Crystal; System; Method; Remark; Result
amorphous phase of In-Ga-Zn-O with 2:1:3 cation stoichiometry; "O vacancy holding one H (charge 0; as H on metal; the missing O was bonded to 1 In and 3 Zn; nearest metals Zn at 1.9 Å, Zn at 2.2 Å, In at 2.2 Å, Zn at 2.4 Å and Zn at 3.2 Å)"; r2SCAN; "not checked against measurements; a learned potential made the glass; it may ionize in a larger cell; this form is never the stable one in HSE06"; "second-moment width √M2 of the full In, Ga and H ESR hyperfine envelope 65.3 mT; standard deviation of the complete electron paramagnetic resonance line shape from hyperfine coupling to all indium, gallium and hydrogen nuclei but the single largest contributor 21.9 mT; fractional spin participation ratio in a supercell of approximately 160 atoms 0.053"
amorphous phase of In-Ga-Zn-O with 1:3:6 cation stoichiometry; "interstitial H (charge 0; as H on metal; nearest metals Zn at 1.7 Å, Zn at 1.7 Å, Ga at 2.5 Å, Zn at 2.9 Å and In at 3.4 Å)"; HSE06 on r²SCAN geometries; "not checked against measurements; a learned potential made the glass; the structure isn't a minimum in HSE06; this form is never the stable one in HSE06"; "second-moment width √M2 of the full In, Ga and H ESR hyperfine envelope 15.6 mT; standard deviation of the complete electron paramagnetic resonance line shape from hyperfine coupling to all indium, gallium and hydrogen nuclei but the single largest contributor 2.7 mT; fractional spin participation ratio in a supercell of approximately 150 atoms 0.049"
amorphous InGaZnO4 quenched at 270 K/ps; "interstitial H (charge 0; as H on metal; nearest metals Zn at 1.7 Å, Ga at 2.4 Å, Zn at 2.5 Å, Ga at 2.8 Å and In at 3.0 Å)"; r2SCAN; "not checked against measurements; a learned potential made the glass; the structure isn't a minimum in HSE06; this form is never the stable one in HSE06"; "second-moment width √M2 of the full In, Ga and H ESR hyperfine envelope 17.9 mT; standard deviation of the complete electron paramagnetic resonance line shape from hyperfine coupling to all indium, gallium and hydrogen nuclei but the single largest contributor 7.6 mT; fractional spin participation ratio in a supercell of approximately 170 atoms 0.033"
amorphous In-Ga-Zn oxide (In:Ga:Zn = 1:4:1); "O vacancy (charge +1; the missing O was bonded to 1 In, 2 Ga and 1 Zn; nearest metals In at 2.1 Å, Ga at 2.4 Å, Zn at 2.6 Å, Ga at 2.8 Å and Zn at 3.2 Å)"; LAK on r²SCAN geometries; "not checked against measurements; a learned potential made the glass; this form is never the stable one in HSE06"; "second-moment width √M2 of the full In, Ga and H ESR hyperfine envelope 377.1 mT; standard deviation of the complete electron paramagnetic resonance line shape from hyperfine coupling to all indium, gallium and hydrogen nuclei but the single largest contributor 16.9 mT; fractional spin participation ratio in a supercell of approximately 170 atoms 0.037"
amorphous In-Zn oxide (In:Zn = 1:5); "O vacancy (charge +1; the missing O was bonded to 2 In and 2 Zn; nearest metals Zn at 2.0 Å, In at 2.3 Å, Zn at 2.5 Å, In at 2.9 Å and Zn at 3.3 Å)"; HSE06 on r²SCAN geometries; "not checked against measurements; a learned potential made the glass; it may ionize in a larger cell; this form is never the stable one in HSE06"; "second-moment width √M2 of the full In, Ga and H ESR hyperfine envelope 231.1 mT; standard deviation of the complete electron paramagnetic resonance line shape from hyperfine coupling to all indium, gallium and hydrogen nuclei but the single largest contributor 28.5 mT; fractional spin participation ratio in a supercell of approximately 150 atoms 0.086"
amorphous Ga-Zn oxide (Ga:Zn = 1:1); "O vacancy holding one H (charge 0; as H on metal; the missing O was bonded to 2 Ga and 1 Zn; nearest metals Zn at 1.8 Å, Ga at 1.9 Å, Ga at 2.1 Å, Zn at 3.4 Å and Ga at 3.5 Å)"; r2SCAN; "not checked against measurements; a learned potential made the glass; this form is never the stable one in HSE06"; "second-moment width √M2 of the full In, Ga and H ESR hyperfine envelope 105.0 mT; standard deviation of the complete electron paramagnetic resonance line shape from hyperfine coupling to all indium, gallium and hydrogen nuclei but the single largest contributor 17.7 mT; fractional spin participation ratio in a supercell of approximately 160 atoms 0.035"
amorphous phase of In-Ga-Zn-O with 2:2:1 cation stoichiometry; "interstitial H (charge 0; as H on metal; nearest metals Zn at 2.0 Å, Zn at 2.1 Å, Ga at 2.8 Å, Zn at 2.9 Å and Ga at 3.0 Å)"; HSE06 on r²SCAN geometries; "not checked against measurements; a learned potential made the glass; this form is never the stable one in HSE06"; "second-moment width √M2 of the full In, Ga and H ESR hyperfine envelope 21.4 mT; standard deviation of the complete electron paramagnetic resonance line shape from hyperfine coupling to all indium, gallium and hydrogen nuclei but the single largest contributor 1.4 mT; fractional spin participation ratio in a supercell of approximately 170 atoms 0.022"
amorphous phase of In-Ga-Zn-O with 5:1:6 cation stoichiometry; "O vacancy holding one H (charge 0; as H on metal; the missing O was bonded to 3 In and 1 Zn; nearest metals Zn at 1.9 Å, In at 2.5 Å, Zn at 2.6 Å, In at 2.6 Å and In at 2.8 Å)"; HSE06 on r²SCAN geometries; "not checked against measurements; a learned potential made the glass; the structure isn't a minimum in HSE06; it may ionize in a larger cell; this form is never the stable one in HSE06"; "second-moment width √M2 of the full In, Ga and H ESR hyperfine envelope 351.9 mT; standard deviation of the complete electron paramagnetic resonance line shape from hyperfine coupling to all indium, gallium and hydrogen nuclei but the single largest contributor 37.6 mT; fractional spin participation ratio in a supercell of approximately 160 atoms 0.065"
amorphous phase of In-Ga-Zn-O with 2:3:1 cation stoichiometry; "O vacancy (charge +1; the missing O was bonded to 1 In and 2 Ga; nearest metals Ga at 1.9 Å, In at 2.6 Å, Ga at 2.8 Å, In at 3.2 Å and Ga at 3.5 Å)"; HSE06 on r²SCAN geometries; "not checked against measurements; a learned potential made the glass; it may ionize in a larger cell; this form is never the stable one in HSE06"; "second-moment width √M2 of the full In, Ga and H ESR hyperfine envelope 93.6 mT; standard deviation of the complete electron paramagnetic resonance line shape from hyperfine coupling to all indium, gallium and hydrogen nuclei but the single largest contributor 47.5 mT; fractional spin participation ratio in a supercell of approximately 170 atoms 0.042"
amorphous ternary oxide containing indium and gallium in a mole ratio of 1 to 1; "interstitial H (charge 0; as H on metal; nearest metals In at 1.9 Å, Ga at 2.3 Å, In at 2.5 Å, Ga at 2.9 Å and In at 3.1 Å)"; HSE06 on r²SCAN geometries; "not checked against measurements; a learned potential made the glass; the structure isn't a minimum in HSE06; this form is never the stable one in HSE06"; "second-moment width √M2 of the full In, Ga and H ESR hyperfine envelope 47.3 mT; standard deviation of the complete electron paramagnetic resonance line shape from hyperfine coupling to all indium, gallium and hydrogen nuclei but the single largest contributor 20.3 mT; fractional spin participation ratio in a supercell of approximately 180 atoms 0.026"
amorphous phase of In-Ga-Zn-O with 1:2:1 cation stoichiometry; "O vacancy holding one H (charge 0; as H on metal; the missing O was bonded to 2 In, 1 Ga and 1 Zn; nearest metals In at 1.7 Å, Zn at 1.9 Å, Ga at 2.5 Å, In at 2.7 Å and Zn at 3.9 Å)"; LAK on r²SCAN geometries; "not checked against measurements; a learned potential made the glass; this form is never the stable one in HSE06"; "second-moment width √M2 of the full In, Ga and H ESR hyperfine envelope 297.5 mT; standard deviation of the complete electron paramagnetic resonance line shape from hyperfine coupling to all indium, gallium and hydrogen nuclei but the single largest contributor 21.7 mT; fractional spin participation ratio in a supercell of approximately 170 atoms 0.054"
amorphous In-Ga oxide (In:Ga = 1:5); "O vacancy (charge +1; the missing O was bonded to 4 Ga; nearest metals Ga at 1.9 Å, Ga at 2.2 Å, Ga at 2.3 Å, Ga at 2.4 Å and Ga at 3.5 Å)"; LAK on r²SCAN geometries; "not checked against measurements; a learned potential made the glass; it may ionize in a larger cell; this form is never the stable one in HSE06"; "second-moment width √M2 of the full In, Ga and H ESR hyperfine envelope 81.6 mT; standard deviation of the complete electron paramagnetic resonance line shape from hyperfine coupling to all indium, gallium and hydrogen nuclei but the single largest contributor 20.0 mT; fractional spin participation ratio in a supercell of approximately 180 atoms 0.039"
amorphous ternary oxide containing gallium and zinc in a mole ratio of 1 to 5; "interstitial H (charge 0; as H on metal; nearest metals Zn at 1.7 Å, Zn at 1.7 Å, Ga at 2.9 Å, Zn at 3.0 Å and Zn at 3.1 Å)"; HSE06 on r²SCAN geometries; "not checked against measurements; a learned potential made the glass; the structure isn't a minimum in HSE06; this form is never the stable one in HSE06"; "second-moment width √M2 of the full In, Ga and H ESR hyperfine envelope 9.2 mT; standard deviation of the complete electron paramagnetic resonance line shape from hyperfine coupling to all indium, gallium and hydrogen nuclei but the single largest contributor 0.8 mT; fractional spin participation ratio in a supercell of approximately 150 atoms 0.058"
amorphous ternary oxide containing gallium and zinc in a mole ratio of 5 to 1; "O vacancy holding one H (charge 0; as H on metal; the missing O was bonded to 3 Ga; nearest metals Ga at 1.8 Å, Ga at 2.0 Å, Ga at 2.1 Å, Ga at 3.2 Å and Ga at 3.4 Å)"; HSE06 on r²SCAN geometries; "not checked against measurements; a learned potential made the glass; it may ionize in a larger cell; this form is never the stable one in HSE06"; "second-moment width √M2 of the full In, Ga and H ESR hyperfine envelope 190.0 mT; standard deviation of the complete electron paramagnetic resonance line shape from hyperfine coupling to all indium, gallium and hydrogen nuclei but the single largest contributor 11.1 mT; fractional spin participation ratio in a supercell of approximately 170 atoms 0.019"
Ga2O3 (amorphous); "O vacancy (charge +1; the missing O was bonded to 2 Ga; nearest metals Ga at 1.8 Å, Ga at 1.9 Å, Ga at 2.6 Å, Ga at 3.6 Å and Ga at 3.6 Å)"; HSE06 on r²SCAN geometries; "not checked against measurements; a learned potential made the glass; the structure isn't a minimum in HSE06; this form is never the stable one in HSE06"; "second-moment width √M2 of the full In, Ga and H ESR hyperfine envelope 83.5 mT; standard deviation of the complete electron paramagnetic resonance line shape from hyperfine coupling to all indium, gallium and hydrogen nuclei but the single largest contributor 9.9 mT; fractional spin participation ratio in a supercell of approximately 180 atoms 0.026"
amorphous ternary oxide containing indium and zinc in a mole ratio of 2 to 1; "O vacancy (charge +1; the missing O was bonded to 3 In; nearest metals In at 1.5 Å, In at 1.9 Å, In at 3.4 Å, Zn at 3.5 Å and In at 3.5 Å)"; HSE06 on r²SCAN geometries; "not checked against measurements; a learned potential made the glass; it may ionize in a larger cell; this form is never the stable one in HSE06"; "second-moment width √M2 of the full In, Ga and H ESR hyperfine envelope 271.4 mT; standard deviation of the complete electron paramagnetic resonance line shape from hyperfine coupling to all indium, gallium and hydrogen nuclei but the single largest contributor 99.8 mT; fractional spin participation ratio in a supercell of approximately 170 atoms 0.052"
amorphous In-Ga-Zn oxide (In:Ga:Zn = 2:1:2); "O vacancy (charge +1; the missing O was bonded to 1 In, 1 Ga and 1 Zn; nearest metals Ga at 1.8 Å, Zn at 1.9 Å, In at 2.4 Å, Zn at 3.3 Å and Zn at 3.4 Å)"; r2SCAN; "not checked against measurements; a learned potential made the glass; this form is never the stable one in HSE06"; "second-moment width √M2 of the full In, Ga and H ESR hyperfine envelope 30.0 mT; standard deviation of the complete electron paramagnetic resonance line shape from hyperfine coupling to all indium, gallium and hydrogen nuclei but the single largest contributor 8.1 mT; fractional spin participation ratio in a supercell of approximately 160 atoms 0.060"
amorphous ternary oxide containing indium and zinc in a mole ratio of 1 to 2; "interstitial H (charge 0; as H on metal; nearest metals Zn at 1.7 Å, In at 2.4 Å, Zn at 2.8 Å, In at 2.9 Å and Zn at 3.1 Å)"; LAK on r²SCAN geometries; "not checked against measurements; a learned potential made the glass; the structure isn't a minimum in HSE06; this form is never the stable one in HSE06"; "second-moment width √M2 of the full In, Ga and H ESR hyperfine envelope 18.0 mT; standard deviation of the complete electron paramagnetic resonance line shape from hyperfine coupling to all indium, gallium and hydrogen nuclei but the single largest contributor 12.9 mT; fractional spin participation ratio in a supercell of approximately 160 atoms 0.049"
amorphous In-Ga-Zn oxide (In:Ga:Zn = 1:1:2); "O vacancy (charge +1; the missing O was bonded to 2 In and 2 Zn; nearest metals Zn at 2.0 Å, In at 2.1 Å, In at 2.3 Å, Zn at 2.5 Å and In at 3.2 Å)"; HSE06 on r²SCAN geometries; "not checked against measurements; a learned potential made the glass; this form is never the stable one in HSE06"; "second-moment width √M2 of the full In, Ga and H ESR hyperfine envelope 209.3 mT; standard deviation of the complete electron paramagnetic resonance line shape from hyperfine coupling to all indium, gallium and hydrogen nuclei but the single largest contributor 82.1 mT; fractional spin participation ratio in a supercell of approximately 160 atoms 0.086"
amorphous ternary oxide containing indium and gallium in a mole ratio of 1 to 2; "O vacancy holding one H (charge 0; as H on metal; the missing O was bonded to 3 In and 1 Ga; nearest metals Ga at 1.8 Å, In at 2.2 Å, In at 2.4 Å, In at 2.8 Å and Ga at 3.0 Å)"; LAK on r²SCAN geometries; "not checked against measurements; a learned potential made the glass; this form is never the stable one in HSE06"; "second-moment width √M2 of the full In, Ga and H ESR hyperfine envelope 251.1 mT; standard deviation of the complete electron paramagnetic resonance line shape from hyperfine coupling to all indium, gallium and hydrogen nuclei but the single largest contributor 40.7 mT; fractional spin participation ratio in a supercell of approximately 180 atoms 0.045"
amorphous phase of In-Ga-Zn-O with 5:1:3 cation stoichiometry; "interstitial H (charge 0; as H on metal; nearest metals Zn at 1.7 Å, In at 2.2 Å, Zn at 2.6 Å, Ga at 3.0 Å and Ga at 3.2 Å)"; HSE06 on r²SCAN geometries; "not checked against measurements; a learned potential made the glass; the structure isn't a minimum in HSE06; this form is never the stable one in HSE06"; "second-moment width √M2 of the full In, Ga and H ESR hyperfine envelope 22.9 mT; standard deviation of the complete electron paramagnetic resonance line shape from hyperfine coupling to all indium, gallium and hydrogen nuclei but the single largest contributor 15.5 mT; fractional spin participation ratio in a supercell of approximately 170 atoms 0.033"
amorphous phase of In-Ga-Zn-O with 1:3:2 cation stoichiometry; "O vacancy (charge +1; the missing O was bonded to 2 Ga and 1 Zn; nearest metals Ga at 1.6 Å, Zn at 1.9 Å, Ga at 2.5 Å, Ga at 3.0 Å and In at 3.5 Å)"; LAK on r²SCAN geometries; "not checked against measurements; a learned potential made the glass; it may ionize in a larger cell; this form is never the stable one in HSE06"; "second-moment width √M2 of the full In, Ga and H ESR hyperfine envelope 115.8 mT; standard deviation of the complete electron paramagnetic resonance line shape from hyperfine coupling to all indium, gallium and hydrogen nuclei but the single largest contributor 33.9 mT; fractional spin participation ratio in a supercell of approximately 170 atoms 0.034"
amorphous In-Ga-Zn oxide (In:Ga:Zn = 3:2:1); "O vacancy holding one H (charge 0; as H on metal; the missing O was bonded to 3 In; nearest metals In at 2.0 Å, In at 2.3 Å, In at 2.5 Å, In at 3.0 Å and In at 3.5 Å)"; LAK on r²SCAN geometries; "not checked against measurements; a learned potential made the glass; it may ionize in a larger cell; this form is never the stable one in HSE06"; "second-moment width √M2 of the full In, Ga and H ESR hyperfine envelope 310.4 mT; standard deviation of the complete electron paramagnetic resonance line shape from hyperfine coupling to all indium, gallium and hydrogen nuclei but the single largest contributor 160.2 mT; fractional spin participation ratio in a supercell of approximately 170 atoms 0.055"
amorphous phase of In-Ga-Zn-O with 2:1:1 cation stoichiometry; "O vacancy (charge +1; the missing O was bonded to 3 In and 1 Zn; nearest metals Zn at 1.9 Å, In at 2.0 Å, In at 2.4 Å, In at 2.7 Å and Zn at 3.5 Å)"; HSE06 on r²SCAN geometries; "not checked against measurements; a learned potential made the glass; this form is never the stable one in HSE06"; "second-moment width √M2 of the full In, Ga and H ESR hyperfine envelope 233.2 mT; standard deviation of the complete electron paramagnetic resonance line shape from hyperfine coupling to all indium, gallium and hydrogen nuclei but the single largest contributor 13.5 mT; fractional spin participation ratio in a supercell of approximately 170 atoms 0.050"
amorphous ternary oxide containing gallium and zinc in a mole ratio of 1 to 2; "interstitial H (charge 0; as H on metal; nearest metals Zn at 1.6 Å, Zn at 1.7 Å, Ga at 2.6 Å, Zn at 2.7 Å and Zn at 2.9 Å)"; HSE06 on r²SCAN geometries; "not checked against measurements; a learned potential made the glass; the structure isn't a minimum in HSE06; this form is never the stable one in HSE06"; "second-moment width √M2 of the full In, Ga and H ESR hyperfine envelope 7.7 mT; standard deviation of the complete electron paramagnetic resonance line shape from hyperfine coupling to all indium, gallium and hydrogen nuclei but the single largest contributor 1.1 mT; fractional spin participation ratio in a supercell of approximately 160 atoms 0.045"
amorphous In-Zn oxide (In:Zn = 1:3); "O vacancy holding one H (charge 0; as H on metal; the missing O was bonded to 2 In and 2 Zn; nearest metals Zn at 2.0 Å, In at 2.1 Å, In at 2.4 Å, Zn at 3.0 Å and Zn at 3.1 Å)"; r2SCAN; "not checked against measurements; a learned potential made the glass; this form is never the stable one in HSE06"; "second-moment width √M2 of the full In, Ga and H ESR hyperfine envelope 450.2 mT; standard deviation of the complete electron paramagnetic resonance line shape from hyperfine coupling to all indium, gallium and hydrogen nuclei but the single largest contributor 3.9 mT; fractional spin participation ratio in a supercell of approximately 150 atoms 0.047"
amorphous ternary oxide containing indium and zinc in a mole ratio of 1 to 1; "O vacancy (charge +1; the missing O was bonded to 4 In; nearest metals In at 2.1 Å, In at 2.3 Å, In at 2.4 Å, In at 2.4 Å and Zn at 3.3 Å)"; HSE06 on r²SCAN geometries; "not checked against measurements; a learned potential made the glass; it may ionize in a larger cell; this form is never the stable one in HSE06"; "second-moment width √M2 of the full In, Ga and H ESR hyperfine envelope 211.7 mT; standard deviation of the complete electron paramagnetic resonance line shape from hyperfine coupling to all indium, gallium and hydrogen nuclei but the single largest contributor 73.6 mT; fractional spin participation ratio in a supercell of approximately 160 atoms 0.101"
amorphous phase of In-Ga-Zn-O with 3:1:1 cation stoichiometry; "O vacancy holding one H (charge 0; as H on metal; the missing O was bonded to 3 In; nearest metals In at 2.0 Å, In at 2.1 Å, In at 2.1 Å, Ga at 3.5 Å and In at 3.8 Å)"; HSE06 on r²SCAN geometries; "not checked against measurements; a learned potential made the glass; it may ionize in a larger cell; this form is never the stable one in HSE06"; "second-moment width √M2 of the full In, Ga and H ESR hyperfine envelope 506.8 mT; standard deviation of the complete electron paramagnetic resonance line shape from hyperfine coupling to all indium, gallium and hydrogen nuclei but the single largest contributor 30.5 mT; fractional spin participation ratio in a supercell of approximately 170 atoms 0.029"
amorphous ternary oxide containing gallium and zinc in a mole ratio of 2 to 1; O vacancy (charge +1); HSE06 on r²SCAN geometries; "not checked against measurements; a learned potential made the glass; such forms are almost never the stable ones; some sites may ionize in a larger cell"; "square root of the second central moment of the full In, Ga and H EPR hyperfine pattern (mean over 24 sites) 82.8 mT; rms width of the whole ESR spectrum from In, Ga and H hyperfine splittings (smallest of 24 sites) 28.6 mT; maximum standard deviation of the full EPR spectrum due to In, Ga and H hyperfine coupling among 24 sites 137.9 mT; 1σ spread of ΔB_rms for the full ESR pattern from In, Ga and H hyperfine splittings (24 sites) 29.5 mT"
amorphous In-Ga-Zn oxide (In:Ga:Zn = 3:1:2); "interstitial H (charge 0; as H on metal; nearest metals Zn at 1.7 Å, In at 1.9 Å, In at 2.8 Å, Zn at 2.9 Å and Zn at 3.0 Å)"; r2SCAN; "not checked against measurements; a learned potential made the glass; the structure isn't a minimum in HSE06; this form is never the stable one in HSE06"; "second-moment width √M2 of the full In, Ga and H ESR hyperfine envelope 15.3 mT; standard deviation of the complete electron paramagnetic resonance line shape from hyperfine coupling to all indium, gallium and hydrogen nuclei but the single largest contributor 11.1 mT; fractional spin participation ratio in a supercell of approximately 170 atoms 0.065"
amorphous phase of In-Ga-Zn-O with 1:1:4 cation stoichiometry; "O vacancy (charge +1; the missing O was bonded to 4 Zn; nearest metals Zn at 1.9 Å, Zn at 2.1 Å, Zn at 2.3 Å, Zn at 3.1 Å and In at 3.5 Å)"; LAK on r²SCAN geometries; "not checked against measurements; a learned potential made the glass; this form is never the stable one in HSE06"; "second-moment width √M2 of the full In, Ga and H ESR hyperfine envelope 4.9 mT; standard deviation of the complete electron paramagnetic resonance line shape from hyperfine coupling to all indium, gallium and hydrogen nuclei but the single largest contributor 1.9 mT; fractional spin participation ratio in a supercell of approximately 160 atoms 0.065"